First-principles data

ZnGeO3 ilmenite; SevenNet-0 (machine-learned potential); single-crystal elastic constant C44 13.27 GPa; isotropic Poisson ratio (VRH) 0.397; longitudinal sound velocity vl (polycrystalline) 5.939 km s⁻¹; polycrystalline transverse sound velocity 2.454 km s⁻¹; Debye temperature derived from elastic moduli 379.3 K
Ni6In2SnSb (P-6m2); r2SCAN; unit-cell parameter a 4.152 angstrom; c lattice constant 10.30 angstrom
Mn2FeCoN4 (I-4), manganese-site zinc (ZnMn) (site 1 of 2), 1/8 substitution; HSE06; D(E) averaged from about 0.4 eV below to about 0.4 eV above EF 0.305 states/eV per atom
quadruple perovskite SrFe4Cu3O12, copper-site manganese (MnCu), 1/6 substitution; PBEsol; D(E) averaged from about 0.4 eV below to about 0.4 eV above EF 0.565 states/eV per atom; spin polarization ratio near the Fermi energy -22.92 %; total spin moment per cell 20.29 Bohr magnetons
ordered Sr4.5Ca0.5Si3 (C2/m), neutral missing strontium atom (VSr) (site 1 of 3), vs. pure elements, 32 atoms/cell; HSE06 (remark: doubtful: it includes the strain energy of another functional's geometry); E_f 1.59 eV
BaCoTe2O8 (C2/m), (100) surface, 8.5 Å film; PBEsol; largest local spin magnetic moment μ_spin 1.788 Bohr magnetons
TaW3N4 (Pmm2), tungsten-site molybdenum (MoW) (site 2 of 3), 1/12 substitution; r2SCAN; unit-cell parameter a 2.875 angstrom; b 2.882 angstrom; c lattice constant 9.964 angstrom; ⟨d⟩ from the doped site to its 6 NNs 2.227 angstrom; relative change in volume per atom -0.016 %
Mg2Zn2Al, (100) film, about 13 Å thick (on the ordered crystal's own axes), with Ca for the outermost Mg; HISS; D(E) averaged from about 0.2 eV below to about 0.2 eV above EF 0.344 states/eV per atom
CdAt2 (P-3m1), sheet, 3 layers; LDA; EA 4.55 eV
RhZn2Ga (P21/m); PET-OMAD-S (machine-learned potential); atomic volume 13.7 A^3/atom
FeN2 (Pnnm), (010) surface, 4.6 Å film; TM (remark: doubtful: it includes the strain energy of another functional's geometry); γ_surf 1.59 J/m^2
Zr5Ga3, (101) thin film, roughly 7 angstroms thick; HSE12s; workfunction 3.73 eV
ScTi2NbC4 (Imma); PBEsol; formation energy per atom -0.78 eV/atom
Ca4SnP (P4/mmm), (101) slab, 16.4 Å thick film; r2SCAN; mean nearest-neighbour (NN) spacing 3.041 angstrom; film thickness measured between the outermost atomic centers 14.69 angstrom; shortest nearest-neighbor distance 2.954 angstrom
Y4SiAs2Se (I-4m2); PBEsol (remark: without LO-TO splitting); top zone-centre optical mode 278 cm^-1
Cu2HgSnS2Te2 (Fmm2), Ga substituting for Hg, 1 in 4; PBEsol; substitution energy E_sub -0.47 eV
LaPtGa2Al4 (P4/mmm); PBEsol; atomic volume 18.6 A^3/atom
ZnO (R3m), oxygen-site nitrogen (NO) (site 3 of 4), N doping level: 25%; DD-r2SCANH; computed energy of the lowest unoccupied state relative to the highest occupied state 0.000 eV
InB5P3As3 (Cm), neutral B vacancy (site 2 of 5), 36-atom cell; TPSS; D(E) averaged from about 0.4 eV below to about 0.4 eV above EF 0.097 states/eV per atom
ordered TiPtS1.5Se2.5 (Pm), sulfur-site chlorine (ClS) (site 3 of 3), Cl doping level: 8.33%; HSE06+D3(BJ); D(E) averaged from about 0.4 eV below to about 0.4 eV above EF 0.278 states/eV per atom
CoCuAl12 (Cmmm); r2SCAN-L (remark: doubtful: it includes the strain energy of another functional's geometry); formation energy referenced to the I4/mmm phases of CuAl6 and CoAl6 7.008 meV per atom
ZnGeTe (P3m1); LDA; D(E) averaged from about 0.4 eV below to about 0.4 eV above EF 0.380 states/eV per atom
NiAuSn6 (C2/m), (110) slab, 9.9 Å thick film; r2SCAN; workfunction 4.32 eV
ScRh2CoB (P4/mmm), neutral Rh-on-B antisite, 30-atom cell, from the pure elements; PBEsol; E_f 3.18 eV